[DFT-PBEsol] KRbAl2Ge2O8 in P3, +3% biaxial strain in the (0001) plane: average volume per atom = 16.7 A^3/atom
[PET-OMat-S (machine-learned potential)] ordered In₀.₅Al₀.₅N in P3m1, No. 156, +1% isotropic strain within the (0001) plane: lowest zone-center optical phonon frequency (negative if imaginary) = 152.1 1/cm
[DFT-PBE] TaTi₃C₄ in Pm-3m, No. 221: ΔHf = -0.89 eV/atom
[SevenNet-0 (machine-learned potential)] Ag₂SiF₆ (silver hexafluorosilicate) in Fm-3m, No. 225: ΔHf = -2.16 eV/atom
[PET-OMat-S (machine-learned potential)] CuAlAsI, sheet, +2.4% biaxial strain in its plane: strain energy Es = 7.035 meV atom⁻¹, avg. in-plane σ2D (tension > 0) = 1.285 N/m
[MACE-MPA-0 (machine-learned potential)] Si₃C in R3m, No. 160, -1.5% [1-100] uniaxial strain: average volume per atom = 14.6 A^3/atom
[SevenNet-0+D3(BJ) (machine-learned potential)] BiLaO₃ in Pmm2, No. 25: average volume per atom = 18.2 A^3/atom
[DFT-HSE06] orthorhombic barium titanate: computed direct gap Eg,dir = 3.874 eV [experiment: BaTiO3 (P4mm): smallest direct gap 3.05 eV (298 K, optical absorption)]
[DFT-r2SCAN] TiTaC2 in Pmmn, +1.5% shear strain between [001] and [100]: average distance from each atom to its closest neighbor = 2.167 Å, minimum first-shell distance around Ta = 2.176 Å, maximum first-shell Ta–neighbour separation r_max = 2.242 Å
[DFT-PBE] Fe₃Co₂Ni in P4/mmm, No. 123: ΔHf = -0.01 eV/atom
[DFT-PBEsol] BaPbZr₂O₆ in Pmm2, No. 25: computed band gap Eg = 3.35 eV
[PET-OMat-S (machine-learned potential)] cubic lead zirconate, pressurized to 2 GPa (remark: without LO-TO splitting): ω_max(Γ) = 534 1/cm